First-principles data

## zinc-blende SiGe, Sb_i defect, ordered alloy, at the energy minimum of the migration path
GGA-PBEsol results
remark: a rival form or path lies close; not checked against measurements
relaxation volume (charge state -1, electron reservoir at the VBM): 24.0 Å^3
relaxation volume of the defect with charge -1, electron chemical potential at the CBM: 27.1 Å^3

## gaseous Ni(MeCp), name: (methylcyclopentadienyl)nickel
ωB97M-V//ωB97X-D3(BJ) results
remark: not checked against measurements; a ground state's spin is unsure
EA_adiab: 0.61 eV
vertical photodetachment energy of the anion: 0.73 eV

## amorphous InGaZnO_x (In/Ga/Zn molar ratio 2/1/1), Zn atom (bonded to 4 O; 3.86 Å from the defect) at interstitial H (charge -1; as H on metal; nearest metals Zn at 1.7 Å, Zn at 1.8 Å, In at 2.1 Å, In at 3.1 Å and In at 3.3 Å)
HSE06 on r²SCAN geometries results
remark: such values missed their lab check; a learned potential made the glass; usually not the lowest form at this charge
⁶⁷Zn C_Q: 31.0 MHz

## hydrogen-terminated Si(001) 2×1 surface, band of the Si-B stretch of BH2 bonded to two Si (mixed with the wag of BH2 bonded to two Si; motion of the slab's own bonds; the higher in wavenumber of 2 such; one mode per cell) at the reacting site after the step BH3(g) + H* → BH2* + H2(g) (at a surface Si atom), in-plane cell area of 2.4 nm²
GGA-PBEsol results
remark: the product may have lower forms
d_avg of the bonds involved in the stretching mode: 1.927 Å

## Al on In's site with added H near the interface of amorphous HfO2 on amorphous In3GaZn2O8, 3.3 Å into the amorphous In3GaZn2O8 from interface 1
r²SCAN results
remark: one site in one model; one charge is only metastable; the glass itself may hold the carrier; includes a wider rearrangement of the stack; its depth differs with its charge; the same calculation in HSE06 missed its lab check
ε(+3/+1) − E_VBM, a-In3GaZn2O8: -0.34 eV

## InGaZnO4 with an amorphous structure, O atom (bonded to 4 Zn; 3.71 Å from the defect) at interstitial H (charge -1; as a hydroxyl; nearest metals Zn at 2.3 Å, Zn at 2.5 Å, Ga at 2.6 Å, Zn at 2.6 Å and Ga at 2.7 Å)
r²SCAN results
remark: not checked against measurements; a learned potential made the glass; metals trap two of the electrons, and in HSE06 such forms are almost never as stable as charge +1; without the cell's charged background, about 0.2 eV higher per unit of positive charge; with the core hole its sign may differ
initial-state O 1s core-level shift (CLS) from the mean O binding energy in the defect-free film: -0.62 eV
initial-state O 1s core-level binding energy shift relative to the same atom in the defect-free structure: -0.38 eV

## an isolated pair of neutral Be and Tc atoms, lowest electronic state found, relative to the separate atoms
scalar-relativistic MP2 results
remark: not checked against measurements
V(r = 1.4 Å): 4.130 eV
V(r = 1.5 Å): 2.270 eV
V(r = 1.6 Å): 1.172 eV
V(r = 1.8 Å): 0.361 eV

## clean (111) face of CoSi2 exposing a Si-Co-Si triple layer, reaction BuSH → SBu* + H* (by S-H scission; BuSH = butanethiol), cell footprint 1.10 nm², gas pressure set to 10 Pa
transition-state theory on optB88-vdW//r²SCAN+rVV10 results
remark: r2SCAN+rVV10 missed its lab check on sticking probabilities; assumes that the H is carried off
log10 of the net rate per site in s⁻¹ at 150 °C, ignoring competing reactions: 4.4
log10 of the net rate per site in s⁻¹ at 250 °C, ignoring competing reactions: 4.4
log10 of the net rate per site in s⁻¹ at 350 °C, ignoring competing reactions: 4.3
log10 of the net rate per site in s⁻¹ at 450 °C, ignoring competing reactions: 4.0

## O-deficient orthorhombic Pca2_1 Hf0.5Zr0.5O2 with uncompensated vacancies on 3.12% of the O sites, σ = 0, Hf16Zr16O62 SQS (one configuration), lowest path found for P reversal of 32 f.u., no constraint on the path
GGA-PBEsol results
remark: not checked against measurements; a path that begins at a vacancy wasn't tried
activation barrier for ferroelectric switching: 51.2 meV per formula unit

## gas-phase ion-pair formation e⁻ + Ge(iPr)Cl3 → GeCl3⁻ + iPr⁺ + e⁻
PBE0-D3(BJ)//ωB97X-D3(BJ) results
remark: not checked against measurements
thermodynamic threshold (T = 0 K): 6.65 eV

## self-trapped holes (a peroxide at charge +2) in amorphous In-Ga oxide (In:Ga = 2:1), on atoms within a few Å of an O site at the top of the valence band, originally bonded to Ga at 1.81 Å, In at 2.08 Å, In at 2.14 Å, Fermi level at the conduction band minimum, against the perfect film
HISS results
remark: a learned potential made the glass; not checked against measurements, and a related check on crystals missed; a single hole may be bound too weakly; one site in one model
E_f (q = +1): 2.33 eV

## first transition state in the aqueous cleavage of the Si-N bond of Si(NH2)F2-NHSiH3 (a cluster model of silicon nitride) by acid hydrolysis with H3O⁺, 3 further explicit waters, etchant at 1 mol/L, associative path; at this point: Si-O forms
B3LYP-D4/C-PCM results
Si–N_LG distance (LG: leaving group): 1.662 Å
imaginary-mode frequency ν_i (magnitude): 107 cm^-1
d(Si–O) of the forming bond: 3.190 Å
entering group–reaction centre–leaving group angle: 78 °

## MnP-type MoAs, r2SCAN-relaxed structure, b < a < c
GGA-PBEsol results
ballistic conductance per unit area across the (001) plane: 0.330 ×10¹⁵ S/m²
ballistic conductance per unit area across the (100) plane: 0.473 ×10¹⁵ S/m²
ballistic conductance per unit area across the (010) plane: 0.429 ×10¹⁵ S/m²
ballistic conductance per unit area across the (110) plane: 0.442 ×10¹⁵ S/m²
ballistic conductance per unit area across the (101) plane: 0.412 ×10¹⁵ S/m²
ballistic conductance per unit area across the (011) plane: 0.415 ×10¹⁵ S/m²

## t-phase HfO2 (space group P42/nmc) with 6.25 cation% Al and 6.25 cation% Ta, ε_xx = ε_yy = -2% referred to the polar phase's (001) plane, this phase's own lowest-energy orientation, one SQS realization, Hf28Al2Ta2O64
r²SCAN+rVV10 results
remark: the tetragonal cell is distorted, and is tetragonal only on average
theoretical density: 10.202 g/cc
effective frequency of the polar phonons: 287 cm^-1

## 2H-MoSe2 in P63/mmc, hexagonal, Ta_Mo defect
r²SCAN+rVV10 with HSE06 band edges + a hydrogenic model with r²SCAN's band mass results
remark: spin-orbit coupling matters here, and is left out; less sure for a partly filled d or f shell; this method missed its lab check
(0/-) CTL above the VBM: 0.08 eV
(0/-) CTL below the CBM: 1.31 eV

## Mo(CO)4* dissociation to Mo(CO)3* + CO* on Si-terminated MoSi2(112) (tetragonal phase)
harmonic transition-state theory on optB88-vdW//rev-vdW-DF2 results
remark: the same calculation in rev-vdW-DF2 missed its lab check on barriers
log10(k_f/s⁻¹) at 200 °C: 3.5
log10(k_f/s⁻¹) at 300 °C: 5.3
log10(k_f/s⁻¹) at 400 °C: 6.5
log10 k_b (s⁻¹ per site, unit coverages) at 300 °C: 1.8